Relaxed structures from a DFT study of the gas-phase oxidative addition Rh(Me-amd)(CO)2 + SiH2Cl2 → Rh(Me-amd)(SiH2Cl)Cl(CO)2; Me-amd: N,N'-dimethylacetamidinate

They can include metastable forms and fragments. Learned potentials proposed many of the starting structures.

A free molecule (6 C, 2 Cl, 11 H, 2 N, 2 O, 1 Rh and 1 Si atoms, singlet), relaxed in ωB97X-D3(BJ):
25
pbc="F F F"
Rh 0.093 0.337 1.304
C 0.507 -2.574 0.101
H 1.571 -2.553 0.391
H 0.402 -3.122 -0.847
H -0.062 -3.114 0.871
N -0.006 -1.227 -0.01
C 0.175 -0.428 -1.037
C 0.758 -0.795 -2.362
H 0.317 -0.191 -3.166
H 1.841 -0.594 -2.325
H 0.608 -1.858 -2.586
N -0.157 0.826 -0.672
C 0.319 2.004 -1.369
H 0.098 1.944 -2.447
H 1.404 2.141 -1.227
H -0.206 2.884 -0.97
C 0.184 2.057 2.142
O 0.273 3.088 2.601
C -0.021 -0.603 2.981
O -0.101 -1.195 3.942
Cl 2.546 0.243 1.055
Si -2.137 0.644 0.83
H -2.417 2.049 0.446
H -2.659 -0.307 -0.171
Cl -3.33 0.344 2.522
